Calculated properties

compound, space group, theory, specific surface energy [J m⁻²]
(-221) ZrBr2 surface, P-1, r²SCAN+rVV10, 0.28